PBEsol+DMFT at 600 K, paramagnetic gives LiCoN in Pnma (double counting: following, kelvin: 600) a paramagnet's gap by DMFT of 0.0 eV, a mass enhancement by DMFT of 1.5, an electronic heat capacity coefficient γ by DMFT, per formula unit of 6.3 mJ/(mol K²), a paramagnet's largest lasting local moment along one axis by DMFT of 0.3 μB and a largest instantaneous local moment along one axis by DMFT of 1.60 μB. r2SCAN gives orthorhombic Ba2ZnP2 in No. 72 an electronic permittivity by r2SCAN of 8.38. r2SCAN predicts that ZnRh2Te4 in C2/m (no spin) has a volume of 23.4 Å³ per atom. r2SCAN+rVV10 predicts that Bi25O24Cl27 in P1 has a calculated band gap of 2.70 eV. r2SCAN+U+rVV10 gives monoclinic Sc2TeCl4 in No. 15 (NM calculation) a density of 2.97 g/cm³. r2SCAN gives UHfN2 in R-3m a density of 14.11 g/cm³, a cohesive energy of 7.14 eV/atom and a states at Fermi level of 0.326 per eV per atom. r2SCAN+rVV10 gives orthorhombic Rb2Ni3S4 in No. 69 a net magnetic moment of 0.00 μB per atom. r2SCAN predicts that trigonal Ba2LaSc2NbO9 in No. 150 (NM calculation) has a volume of 13.8 Å³ per atom.